Simulation summary

HgIn₄P₄S [R3m], Cd dopant on an In site (CdIn) (site 2 of 4), 1 of 16 replaced by HSE06 hybrid DFT -> computed widest band gap in the vicinity of the Fermi level 0.934 eV, computed gap between the highest occupied and lowest unoccupied levels 0.000 eV
SrGeP₂O₈ [C2/c], Sb dopant on a P site (SbP), 1 of 8 replaced by DD-RSH-CAM -> computed widest band gap in the vicinity of the Fermi level 8.165 eV, computed gap between the highest occupied and lowest unoccupied levels 8.165 eV